First-principles data

- reduced-density amorphous InGaZnO4 (ρ = 5.24 g cm⁻³), O atom (bonded to 1 In and 2 Zn at 1.90 to 1.99 Å), defect-free, quenched sample 4: r2SCAN with semicore states (remark: such values missed their lab check; a learned potential made the glass) oxygen-17 quadrupolar coupling C_Q 4.97 MHz